Calculated properties

orthorhombic Bi₂Ca₃NaH (Immm), (100)-oriented surface, d_slab = 9.2 Å | DFT-PBEsol | VBM depth below vacuum 2.78 eV
rhombohedral Sc₂MgO (R3m), (11-20)-oriented surface, d_slab = 6.4 Å | DFT-r2SCAN | average nearest-neighbour interatomic distance 2.336 angstrom | film thickness t from the outermost nuclear positions 4.859 angstrom | shortest interatomic distance d_min 2.004 angstrom
tetragonal hafnium germanate (HfGeO₄) (P4/nbm), neutral germanium vacancy defect, 48 atoms per supercell | DFT-HSE06 | computed widest DOS gap near the Fermi level E_F 3.297 eV | computed energy gap between occupied and unoccupied states 0.294 eV | total magnetic moment per cell 4 μB | largest on-site spin moment 0.875 μB
VPt8 (I4/mmm) | PET-OMat-S (machine-learned potential) | elastic tensor component C44 101.2 GPa | Voigt-Reuss-Hill Poisson ratio ν_VRH 0.365 | speed of sound (longitudinal, polycrystalline) 4.153 km s⁻¹ | shear sound speed (polycrystalline) 1.916 km s⁻¹ | Debye temperature (elastic) 259.1 K
Sn2HgBi2 (P-1), (001) surface, 17.2 Å film | OFR2 | DOS within ~0.2 eV of E_F 0.468 states/eV per atom
trigonal Au₂V₄CN (P-3m1), (10-10)-oriented surface, d_slab = 5.0 Å | PBEsol+DMFT | highest long-lived on-site d-electron moment in the paramagnetic (PM) phase 1.585 μB | largest instantaneous d-electron local moment 2.372 μB | quasiparticle mass renormalization 2.003
monoclinic SnCdAsSb (Cc), (010)-oriented surface, d_slab = 4.5 Å | DFT-HSE06 (remark: doubtful: it includes the strain energy of another functional's geometry) | surface energy γ 0.39 J m-2
WC-type zirconium monotelluride | optPBE-vdW | DOS within ~0.4 eV of E_F 0.302 states/eV per atom
monoclinic Ga₆P₂As₃Sb (Cm) | DFT-r2SCAN | ΔE_f -0.40 eV atom⁻¹
orthorhombic FeRuSr₄O₈ (Cmmm), neutral hydrogen interstitial, 28-atom host supercell, chemical potentials taken from the elemental phases | DFT-r2SCAN | ΔE_f -0.52 eV
orthorhombic Sn₂HfSiO₈ (Immm) | DFT-PBEsol | bulk elastic modulus 210 GPa
Co4NiCu (P3m1), (11-20) surface, 3.7 Å film | DFT-PBEsol | computed electronic band gap 0.00 eV
CsAgBr2 (P4/nmm), (001) surface, 10.1 Å film | PBEsol+D3(BJ) | computed direct band gap 2.242 eV
monoclinic SnMnCa₂Se₄ (P2/m), neutral antisite tin on the selenium sublattice (next to 3 Ca, 1 Mn and 2 Sn), 32 atoms per supercell | DD-RSH-CAM | largest on-site spin moment 4.667 μB
monoclinic Zn₃Hg₂S₄Se (Cm), antimony incorporated on the sulfur sublattice (site 3 of 4), substitution level 1/20 | DFT-PBEsol | substitution energy 2.33 eV
tetragonal IrMgGe (P4/nmm), (100)-oriented surface, d_slab = 8.2 Å | HSE12 (remark: doubtful: it includes the strain energy of another functional's geometry) | surface energy γ 1.42 J m-2
Be2ZnTe3 (Cc), neutral Zn-on-Be antisite (site 1 of 2), 36-atom cell, from the pure elements | r2SCAN+D4 (remark: doubtful: it includes the strain energy of another functional's geometry) | ΔE_f -0.10 eV
tetragonal PbLa (I4₁/amd) | DFT-HSE06 | computed electronic band gap 0.00 eV
rhombohedral AlCu₂PtSc₄ (R-3m), silver incorporated on the copper sublattice, substitution level 1/8 | DFT-PBEsol | DOS within ~0.4 eV of E_F 0.678 states/eV per atom
Zr6FeCo5 (Cmmm) | DFT-PBEsol (remark: without LO-TO splitting) | highest optical phonon frequency at Γ 225 cm^-1
trigonal RhLiRbF₆ (P312) | DFT-HSE06 | total magnetic moment per atom 0.11 μ_B/atom
Ga₂Nb₃Ti, slab model of the (010) surface, approximately 13 Å thick, indexed in the ordered unit cell, with In on the outermost Ga sites | DFT-HSE06 | electron work function 4.48 eV
Pt2SnGeSe2 (P21) | PET-OMat-S (machine-learned potential) | ΔE_f -0.54 eV atom⁻¹
tetragonal RhCaSi (P4/nmm) | DFT-HSE06 | DOS within ~0.4 eV of E_F 0.383 states/eV per atom
monoclinic Ga₄Ca₃Sr₃P₈ (C2) | r2SCAN+D3(BJ) | hole eff. mass (directional harmonic avg.) 0.349 m_0
Sc4Ni6SiGe (P-3m1) | PET-OMat-S (machine-learned potential) | bulk elastic modulus 135 GPa
2H-NbS2 (P63/mmc), P substituting for S, 2.78% P | r2SCAN+D3(BJ) | unit-cell parameter a 3.352 angstrom | lattice parameter c 11.90 angstrom | average distance from the dopant site to its 3 nearest neighbors 2.387 angstrom | change in average atomic volume 0.789 %
trigonal HgCd₂Se₂Te (P3m1), (11-20)-oriented surface, d_slab = 8.8 Å | DFT-r2SCAN | conduction band minimum below the vacuum level 4.20 eV
monoclinic GaPt₃Fe (C2/c), (001)-oriented surface, d_slab = 4.4 Å | DFT-r2SCAN | computed electronic band gap 0.00 eV
triclinic Ni₃PdTiZrHfAs₄ (P1), silicon incorporated on the arsenic sublattice (5-fold site), substitution level 1/12 | DFT-PBEsol | substitution energy 0.42 eV
rhombohedral InSc₃Y₄N₈ (R3m), neutral nitrogen vacancy defect (site 1 of 8), 48-atom host supercell, chemical potentials taken from the elemental phases | DFT-PBEsol (remark: doubtful) | ΔE_f 1.89 eV
orthorhombic CuAgLiPS₄ (Aem2) | SCAN (remark: doubtful: it includes the strain energy of another functional's geometry) | mixing energy relative to Ag₂CuPS₄ and Li₂CuPS₄ in the Aem2 structure 2.672 meV atom⁻¹